Computed values

| Crystal | Space group | Theory | Remark | Result |
|---|---|---|---|---|
| orthorhombic AlGaS2Se2Sr | Ama2 | DFT (PBEsol) | - | directional harmonic mean hole mass ⟨1/m_h*⟩⁻¹ 0.739 m0; VRH shear modulus G 22.52 GPa; Hill-averaged Young's modulus 56.10 GPa; maximum phonon frequency at Γ (simulation cell) 441.5 1/cm; ΔE_mix vs. Cccm SrGa2S2Se2 and Cccm SrAl2S2Se2 0.987 meV atom⁻¹; Voigt-Reuss-Hill Poisson ratio ν_VRH 0.246 |
| rhombohedral InO3Y | R3c | r2SCAN meta-GGA | - | directional harmonic mean hole mass ⟨1/m_h*⟩⁻¹ 2.113 m0; maximum phonon frequency at Γ (simulation cell) 595.2 1/cm; ΔE_mix vs. R-3c In2O3 and R-3c Y2O3 10.89 meV atom⁻¹ |
| monoclinic Ba2CdMgSe6Zn2 | C2/m | HSE06 hybrid DFT | doubtful | directional harmonic mean hole mass ⟨1/m_h*⟩⁻¹ 0.944 m0 |
| MgPb2SnSe4 | C2/m | r2SCAN meta-GGA | - | directional harmonic mean hole mass ⟨1/m_h*⟩⁻¹ 0.208 m0 |